{"compound": "Ni0.75Mg0.25O", "space_group": "Fm-3m, No. 225", "system": "random alloy", "method": "r2SCAN+U", "mean nearest neighbour distances (Ni–O) [Å]": 2.09, "mean nearest neighbour distances (Mg–O) [Å]": 2.09}
{"compound": "SrAu5", "space_group": "P6/mmm", "system": "(10-10) surface, ending in half a plane of Au over Au", "method": "r²SCAN", "surface energy [J/m²]": 0.92}
{"compound": "Ag2SnTeS2", "space_group": "Imm2", "system": "Te on S's site, in the growth that favours it most", "method": "r2SCAN+rVV10 with HSE06 band edges", "formation energy with Fermi level in mid gap [eV]": 0.04}
{"compound": "Ti4CN3(010) surface", "space_group": "P2/c, No. 13", "system": "Ti2N2 termination above Ti2CN", "method": "r²SCAN", "surface energy [J/m²]": 2.96}
{"compound": "CaCu2Sn2(010) surface", "space_group": "C2/m, No. 12", "system": "CaCu2Sn2 termination above CaCu2Sn2", "method": "r²SCAN", "tensile surface stress averaged over directions [N/m]": 0.7}
{"compound": "CuInTiS4", "space_group": "Imma", "system": "(011) surface, ending in half a plane of In over Cu", "method": "r²SCAN", "tensile surface stress averaged over directions [N/m]": 0.2}
{"compound": "LaMoO4", "space_group": "C2/c", "system": "(110) surface, ending in La over O, from the bulk band edges", "method": "HSE", "electron affinity [eV]": 1.64}
{"compound": "Sr9Cu2Zn4O14", "space_group": "C2/m", "system": "Sr on Zn's site, site 4i at 0.4 0 0.46", "method": "r2SCAN with HSE06 band edges", "emission width at 300 K (electron capture at charge +1) [eV]": 0.55}
{"compound": "Sr5As4(001) surface", "space_group": "Cmce, No. 64", "system": "2 Sr termination above As, from the bulk band edges", "method": "r2SCAN+rVV10", "ionization potential [eV]": 2.43}
{"compound": "Bi3RhO7(111) surface", "space_group": "C2221, No. 20", "system": "O termination above O and Rh and, on the other side, O termination above Bi and BiO", "method": "r²SCAN", "mean surface energy [J/m²]": 0.71, "mean tensile surface stress averaged over directions [N/m]": 0.3}
{"compound": "kesterite Cu2ZnSnS4", "system": "Li atom occupying a Zn lattice site", "method": "r2SCAN with HSE06 band edges", "transition level above valence band (0/-1) [eV]": 0.06, "transition level below conduction band (0/-1) [eV]": 1.25}
{"compound": "γ-Si3N4", "space_group": "Fd-3m", "system": "neutral N vacancy, N-rich", "method": "r²SCAN", "defect formation energy [eV]": 5.64}